Formula, Symmetry, System, Theory, Remark, Result
HfNb2CN2, P-3m1, "neutral Nb-on-Hf antisite, 24-atom cell", WC, -, density of states N(E) averaged over approximately E_F ± 0.4 eV 0.380 states/eV per atom
CaMgRb2F6, Fm-3m, -, GGA-PBE, doubtful, harmonic mean of the directional hole effective masses 3.405 m₀
InAl₃N₄, P3m1, "(112̄0) slab, 6.4 Å thin film", GGA-PBE, -, computed energy gap 1.58 eV
Fe₃Ga, -, "(110)-oriented film, t ≈ 8 Å, outermost Fe atoms replaced with Ru", GGA-PBE, -, density of states N(E) averaged over approximately E_F ± 0.2 eV 0.986 states/eV per atom; DOS spin polarization near E_F -1.09 %; highest spin magnetic moment among all atomic sites 2.274 μ_B